Simulation summary

We ran hybrid DFT (HSE06) on a vanadium interstitial in diamond cubic Si (Fd-3m) (charge +2, spin 3/2, about Td symmetry, nucleus: Si with 4 Si at 2.36 to 2.42 Å and 1 V at 2.76 Å, 2.76 Å from the atom with the most spin, mean of 6 alike) (remark: the isotropic part lacks core polarization) and found that its ²⁹Si A-tensor principal component of least magnitude is 2.40 MHz, its ²⁹Si principal hyperfine coupling constant (intermediate in magnitude) is 3.21 MHz and its largest-magnitude principal component of A(²⁹Si) is -6.07 MHz.